Simulation summary

crystal & case & method & remark & result \\
\hline
amorphous SiO2 with 4.1 OH per nm² & reaction O-H* + SiH2(NHtBu)2 → O-SiH(NHtBu)2* + H2 (first ligand exchange), 1.45 nm² cell & HSE06-D3(BJ)//r2SCAN+rVV10 & not checked against measurements; one patch of a glass that a learned potential made & adsorption energy before reaction (negative if bound) -1.36 eV; reaction energy (from the separated reactants to the separated products) -1.96 eV; reaction energy (from the separated reactants to the separated products, at the best site found) -2.14 eV; reaction energy (from the separated reactants to the adsorbed products, before desorption) -2.04 eV; desorption energy of the gaseous product 0.08 eV \\
Si$_{0.5}$Ge$_{0.5}$(100) 2×1 with a single H bonded to each dimer atom & etch step (*Ge)(*GeH)(*Si)SiH + HCl(g) → (*Ge)(*Si)SiHCl + *GeH2 (HCl breaking the Si-Ge dimer bond), site with one Si atom initially bonded to one H (1.49 Å), one Si (2.36 Å) and two Ge (2.40, 2.45 Å), 1.22 nm² surface cell & rev-vdW-DF2//r2SCAN+rVV10 & not checked against measurements; one random arrangement of the alloy & adsorption energy before reaction (negative if bound) -0.15 eV; reaction energy (from the separated reactants to the product) -0.81 eV \\
otherwise H-covered Si(001)-2×1 with rebonded SB steps & reaction B(CH3)3(g) → B(CH3)2* + CH3* (dissociative adsorption) at two neighbouring rebonded atoms at a step's foot (bare Si and bare Si), 4.73 nm² cell & ωB97M-V//r2SCAN+rVV10 & not checked against measurements & adsorption energy before reaction (negative if bound) -0.73 eV; reaction energy (from the separated reactants to the product) -2.69 eV \\
β-Si$_{3}$N$_{4}$(0001) slab capped with 6.0 OH/nm² and 6.0 NH/nm² & etch step (*N)2(*NH)Si(OH) + H2O(g) → (*N)(*NH)Si(OH)2 + *NH (H2O breaking the Si-N back bond (to *N)), lateral cell size: 1.50 nm² & RPBE//r2SCAN+rVV10 & not checked against measurements; the surface is metastable, as it has a lower form & adsorption energy before reaction (negative if bound) -0.23 eV; reaction energy (from the separated reactants to the product) 1.38 eV; reaction energy (from the separated reactants to the product, at the best site found) 0.43 eV \\